Simulation summary

| Formula | Space group | Case | Theory | Volume [Å³ per atom] |
|---|---|---|---|---|
| Zr2SSeTe2 | No. 156 | at 0.5 GPa | rVV10 | 27.6 |